| crystal | system | theory | remark | result |
|---|---|---|---|---|
| amorphous InGaZnO4 (cooled at 270 K/ps) | O atom (bonded to 2 In and 2 Ga; 2.80 Å from the defect) at interstitial H (charge -1; as a hydroxyl; nearest metals Ga at 2.3 Å, Ga at 2.6 Å, In at 2.9 Å, Ga at 2.9 Å and Zn at 3.0 Å) | HSE06 on r²SCAN geometries | such values missed their lab check; a learned potential made the glass; metals trap two of the electrons, and in HSE06 such forms are almost never as stable as charge +1; includes a lasting rearrangement of the glass | quadrupole coupling C_Q of ¹⁷O 2.02 MHz |
| clean molybdenum (110) surface | reaction [C4H9O3P]H* + MoCl5 → [C4H9O3P]MoCl4* + HCl at a full inhibitor layer of butylphosphonic acid (bound by BuPO3H2 → PC4H10O3* + ½ H2; 5.9 per nm²), less one molecule per cell,, lateral cell area: 1.54 nm² | rev-vdW-DF2//r²SCAN+rVV10 | not checked against measurements; from a constrained structure, not a true saddle; the adsorbed precursor is ionized, so this holds only at about one per cell; the reference layer relaxed to a lower form | activation barrier (from the adsorbed state) 2.83 eV |